Calculated properties

| Formula | Symmetry | System | Method | Remark | Result | measured |
|---|---|---|---|---|---|---|
| tetragonal Ba₄In₂O (barium indium oxide) | I4₁/amd, tetragonal | Zn_In, 1 of 8 replaced | DFT-r2SCAN | - | length of lattice vector a 5.497 Å; c-axis length 30.80 Å; doped-site bond distance d_avg, averaged over the 12 nearest neighbours 3.747 Å; lattice volume change on a per-atom basis -0.612 % | - |
| Al5GaNP3As2 | Pm | - | PET-MAD-S 1.6 (machine-learned potential) | - | Hill shear modulus 50.36 GPa; E_VRH 125.8 GPa; maximum phonon frequency at Γ (simulation cell) 558.2 cm^-1; ΔE_mix vs. Pm Ga₆NP₃As₂ and Pm Al₆NP₃As₂ 15.97 meV/atom; ν_VRH 0.249; Vickers hardness predicted by an empirical model 7.604 GPa | - |
| monoclinic Bi₃GaO₆ (bismuth gallium oxide) | P2₁/c, monoclinic | (001) surface plane, 8.1 Å thick layer | DFT-HSE06 | - | E_vac − E_VBM 5.82 eV | - |
| Ba4SeTe3 | Cmmm | - | PBEsol+D3(BJ) | - | V/N 38.7 Å³/atom | - |
| rhombohedral Fe-Co-Pt-Ni compound FeCo₃PtNi₃ | R3̄m, rhombohedral | Zn_Fe, 1 of 4 replaced | DFT-HSE06 | - | electronic DOS in a window of about ±0.4 eV centered on the Fermi energy 0.284 states/eV per atom; electron spin polarization in an energy window around E_F -35.02 %; total spin magnetic moment of the cell 44.78 μ_B; largest atomic spin magnetic moment 3.370 μ_B | - |
| cubic Ca₆NbO₈ (calcium niobium oxide) | Fm3̄m, cubic | - | PBEsol+DMFT | - | long-time d-shell moment in the paramagnet (maximum over sites) 0.866 μ_B; largest instantaneous d-shell magnetic moment 1.472 μ_B | - |
| tetragonal ordered InP₀.₂₅As₀.₅Sb₀.₂₅ | I4̄2m, tetragonal | (100) surface plane, 15.4 Å thick layer | DFT-HSE06 | doubtful | work function φ 4.51 eV | - |
| monoclinic ordered Sc₀.₅Ga₀.₅N | Cm, monoclinic | (010) surface plane, 5.1 Å thick layer | DFT-PBEsol | - | γ_surf 1.54 J/m^2 | - |
| orthorhombic Ba₂MgP₂ (barium magnesium phosphide) | Cmc2₁, orthorhombic | (100) surface plane, 4.4 Å thick layer | BEEF-vdW | - | conduction band minimum below the vacuum level 2.04 eV | - |
| cubic Cs₂RuCl₆ (cesium ruthenium chloride) | Fm3̄m, cubic | (110) surface plane, 7.2 Å thick layer | r2SCAN+D3(BJ) | doubtful: it includes the strain energy of another functional's geometry | γ_surf 0.17 J/m^2 | - |
| rhombohedral Y₂Co₃Ge (yttrium cobalt germanide) | R3̄m, rhombohedral | Cᵢ⁰, 24-atom host supercell | DFT (LDA) | doubtful: the cells may be in different spin or electronic states, so their differences needn't come from the stated change | electronic DOS in a window of about ±0.4 eV centered on the Fermi energy 0.972 states/eV per atom | - |
| monoclinic Sn₂SiSe₃S | Cm, monoclinic | - | DFT-PBEsol | doubtful: the cell and its end members may not have kept one structure | ΔE_mix vs. Cm Sn₂SiSe₄ and Cm Sn₂SiS₄ 3.562 meV/atom | - |
| cubic Mo-Ir compound Mo₃Ir | Pm3̄n, cubic | - | vdW-DF | - | electronic DOS in a window of about ±0.4 eV centered on the Fermi energy 1.124 states/eV per atom | - |
| rhombohedral La-Ir-Al compound LaIrAl₂ | R3m, rhombohedral | - | DFT-PBEsol | - | electronic DOS in a window of about ±0.2 eV centered on the Fermi energy 0.707 states/eV per atom; mean Fermi velocity ⟨v_F⟩ 3.646 10⁵ m/s; Hill shear modulus 38.02 GPa; E_VRH 100.2 GPa; C11 183.4 GPa; C12 86.99 GPa | - |
| Ti₂RuSi₂ (titanium ruthenium silicide) | - | thin (100)-oriented layer, approximately 9 Å thick, indexed in the ordered unit cell, with Hf on the outermost Ti sites | HISS | - | theoretical energy band gap 0.00 eV | - |
| monoclinic Sr-Zn-Sn compound SrZn₂Sn₂ | P2₁/m, monoclinic | (010) surface plane, 9.0 Å thick layer | DFT-PBEsol | - | electronic DOS in a window of about ±0.2 eV centered on the Fermi energy 0.322 states/eV per atom | - |
| HfTiZn2 | Fm-3m | neutral Zn vacancy, 32-atom cell, from the pure elements | WC | doubtful: it includes the strain energy of another functional's geometry | formation energy 2.10 eV | - |
| tetragonal Y₂MnIr₄Si₃ (yttrium manganese iridium silicide) | P4̄m2, tetragonal | - | DFT-r2SCAN | not the ground state | electronic DOS in a window of about ±0.4 eV centered on the Fermi energy 0.497 states/eV per atom; electron spin polarization in an energy window around E_F -7.22 %; largest atomic spin magnetic moment 3.638 μ_B | - |
| trigonal Fe₂Te (iron telluride) | P3̄m1, trigonal | 2D sheet, 2-layer | r2SCAN+rVV10 | doubtful | work function φ 4.15 eV | - |
| rhombohedral ordered Ta₀.₅Nb₀.₅C | R3m, rhombohedral | (112̄0) surface plane, 9.3 Å thick layer | r2SCAN+SOC | - | work function φ 3.89 eV | - |
| orthorhombic AgHS | Aem2, orthorhombic | 2D sheet, 1 monolayer | HISS | - | theoretical E_g^dir 3.551 eV; m_h* (harmonic average over directions) 0.442 m_e | - |
| SiSe2 | P-4m2 | sheet, 3 layers | SCAN+rVV10 | - | cleaving energy 0.24 J/m^2 | - |
| tetragonal Pt-Zn compound Pt₃Zn₂ | P4/mmm, tetragonal | (110) surface plane, 4.0 Å thick layer | BEEF-vdW | doubtful: it includes the strain energy of another functional's geometry | γ_surf 1.52 J/m^2 | - |
| Hf5S2Se6Te2 | P3m1 | neutral Se vacancy (site 1 of 6), 45-atom cell | r2SCAN+D3(BJ) | - | average outward movement of the atoms coordinating the defect site 0.341 Å; largest displacement of a host atom 0.363 Å | - |
| α-Sb₂Te₃ | - | Si_Te (3-fold site), Si doping level: 4.76% | M08-SO | doubtful | theoretical maximum bandgap in the neighbourhood of the Fermi energy 1.347 eV; theoretical HOMO-LUMO gap 1.347 eV | undoped Sb2Te3 (tetradymite, R-3m): band gap 0.3 eV (298 K) |
| Cs2SnBr2Cl4 | I4/mmm | I substituting for Br, 1 in 8 | DFT-r2SCAN | - | length of lattice vector a 7.670 Å; c-axis length 10.44 Å; d_avg (doped site to nearest atom) 2.818 Å; lattice volume change on a per-atom basis 1.434 % | - |
| rhombohedral Al₄NP₃ | R3m, rhombohedral | - | MACE-MPA-0+D3(BJ) (machine-learned potential) | - | V/N 17.6 Å³/atom | - |
| orthorhombic ordered GaP₀.₅As₀.₅ | Pmc2₁, orthorhombic | Vac_P⁰ (site 1 of 2), 32-atom host supercell | DFT-HSE06 | doubtful: a missing or small moment may come from starting with too little spin, or none | theoretical HOMO-LUMO gap 0.000 eV; total spin magnetic moment of the cell 0.000 μ_B; largest atomic spin magnetic moment 0.000 μ_B | - |
| rhombohedral perovskite LaAlO₃ | - | Ta_Al, 1 of 8 replaced | PET-OMat-S (machine-learned potential) | - | substitutional energy 3.09 eV | - |
| tetragonal Hf-Nb-Ga compound Hf₂NbGa | P4/mmm, tetragonal | - | PET-MAD-S 1.6 (machine-learned potential) | - | formation energy per atom -0.24 eV/atom | - |
| triclinic La₂Y₃ScTe₆ (lanthanum yttrium scandium telluride) | P1̄, triclinic | Sc_Y⁰ (site 1 of 2), supercell size: 36 atoms, reference: pure elements | DFT-HSE06 | doubtful: it includes the strain energy of another functional's geometry | formation energy 0.79 eV | - |
| cubic Rb₃CrH₆ (rubidium chromium hydride) | Fm3̄m, cubic | Cs_Rb (12-fold site), 1 of 12 replaced | DSH | - | theoretical maximum bandgap in the neighbourhood of the Fermi energy 6.059 eV; theoretical HOMO-LUMO gap 6.059 eV; total spin magnetic moment of the cell 12 μ_B; largest atomic spin magnetic moment 3.179 μ_B | - |